Simulation summary

Formula  Space group  Functional  Volume at 300 K from a machine-learned potential including vibrational effects [Å3/atom]
Cd9Te7Se2  P-4m2  a learned potential, at 300 K with vibrations, on a structure that the potential relaxed and DFT didn't  32.76